Calculated properties

When the (10-11) facet of AlGeP in P3m1, no. 156 (top layer Ge, then Al, from the bulk band edges) is calculated with HSE, the IP is 5.02 eV.